First-principles data

## K2Pt(SH)6 [P-3]
r²SCAN+rVV10 results
nearest neighbours (H–S): 1.35 Å
nearest neighbours (Pt–S): 2.38 Å
nearest neighbours (K–S): 3.25 Å

## LiFeF5 [C2/c]
r²SCAN+U results
nearest neighbours (Fe–F): 1.76 Å
nearest neighbours (Li–F): 1.97 Å

## Na2CeNpTe4 [P2/m]
r²SCAN+rVV10 results
nearest neighbours (Np–Te): 3.17 Å
nearest neighbours (Ce–Te): 3.19 Å
nearest neighbours (Na–Te): 3.23 Å

## CaMnTi2N4 [Cmcm]
DFT-r2SCAN results
nearest neighbours (Mn–N): 1.84 Å
nearest neighbours (Ti–N): 1.93 Å
nearest neighbours (Ca–N): 2.37 Å